Formula  Symmetry  Theory  Result
Ce3Pa2PuN6  C2/m  r2SCAN  mean Bader charge (Ce) 1.51 e; mean Bader charge (Pa) 2.23 e; mean Bader charge (Pu) 1.62 e; mean Bader charge (N) -1.77 e
Ag<sub>2</sub>Mn<sub>3</sub>(P<sub>2</sub>O<sub>7</sub>)<sub>2</sub>  P-1, no. 2  r2SCAN+U  mean Bader charge (Ag) 0.72 e; mean Bader charge (Mn) 1.62 e; mean Bader charge (P) 3.88 e; mean Bader charge (O) -1.56 e
K3Bi5(PO4)6  C2/c  r2SCAN  mean Bader charge (K) 0.89 e; mean Bader charge (Bi) 2.15 e; mean Bader charge (P) 3.86 e; mean Bader charge (O) -1.52 e
Rb<sub>3</sub>NaZn<sub>2</sub>F<sub>9</sub>  P-3m1, no. 164  r2SCAN  mean Bader charge (Rb) 0.90 e; mean Bader charge (Na) 0.90 e; mean Bader charge (Zn) 1.62 e; mean Bader charge (F) -0.76 e